First-principles data

Q: What does r2SCAN meta-GGA give for the (111) surface of β-dimagnesium silicide?
A: The ionization potential is 3.36 eV.

Task: estimate the r2SCAN meta-GGA result for the (10-10) surface of AuGaO2 in P63/mmc.
Answer: ionization potential 5.06 eV

Task: estimate the r2SCAN+rVV10 result for the (001) surface of matlockite-type lead fluoride iodide.
Answer: ionization potential 6.69 eV

Q: What does r2SCAN meta-GGA give for the (130) surface of CaO in Cmcm?
A: The ionization potential is 4.17 eV.

Task: estimate the r2SCAN+rVV10 result for the (001) surface of Ga2SbO5 in Cmcm.
Answer: ionization potential 6.10 eV

Task: estimate the r2SCAN+rVV10 result for the (001) surface of PbBiCuO2Se in P4/nmm.
Answer: ionization potential 2.83 eV

Q: What does r2SCAN+rVV10 give for the (0001) surface of CsTaWN4 in R-3m?
A: The ionization potential is 3.56 eV.

Q: What does r2SCAN+rVV10 give for the (-212) surface of Y6Mg3O2N2Se6F2 in P-1?
A: The ionization potential is 4.95 eV.

Task: estimate the r2SCAN meta-GGA result for the (112) surface of LiCuZnTe2 in P-4m2.
Answer: ionization potential 4.42 eV

Task: estimate the DFT (PBEsol) result for the (1-10) surface of Zr3O3N2 in P-1.
Answer: ionization potential 5.45 eV

Q: What does r2SCAN meta-GGA give for the (110) surface of Li6MgO4 in Fd-3m?
A: The ionization potential is 4.65 eV.

Q: What does r2SCAN+U+rVV10 give for the (001) surface of Na2Cu(SO4)2 in P-1?
A: The ionization potential is 6.79 eV.

Q: What does r2SCAN+rVV10 give for the (001) surface of rubidium zinc chloride in Pnma?
A: The ionization potential is 6.43 eV.

Q: What does r2SCAN meta-GGA give for the (110) surface of lutetium disilicate in C2/m?
A: The ionization potential is 6.84 eV.

Q: What does r2SCAN+rVV10 give for the (001) surface of Cu2AuTaTe4 in P-42m?
A: The ionization potential is 4.74 eV.

Q: What does r2SCAN meta-GGA give for the (100) surface of Ga2AlRhO6 in P21/m?
A: The ionization potential is 5.51 eV.

Q: What does r2SCAN meta-GGA give for the (001) surface of caesium tungstate in Pnma?
A: The ionization potential is 5.69 eV.

Q: What does r2SCAN meta-GGA give for the (211) surface of Mn2Sc2O7 in Fd-3m?
A: The ionization potential is 5.78 eV.

Task: estimate the r2SCAN meta-GGA result for the (010) surface of CdBeS2 in Pna2_1.
Answer: ionization potential 6.52 eV

Q: What does r2SCAN meta-GGA give for the (110) surface of CdSn2O5 in Cmcm?
A: The ionization potential is 6.32 eV.

Task: estimate the r2SCAN+rVV10 result for the (010) surface of ordered Mg0.5Hg0.5Se in Pmn2_1.
Answer: ionization potential 6.02 eV

Q: What does r2SCAN meta-GGA give for the (211) surface of MgMoO3 in P-1?
A: The ionization potential is 4.06 eV.

Task: estimate the r2SCAN meta-GGA result for the (0001) surface of KNbTeO6 in P312.
Answer: ionization potential 5.90 eV

Task: estimate the r2SCAN meta-GGA result for the (10-1) surface of CrTa12O33 in C2 (no spin).
Answer: ionization potential 5.56 eV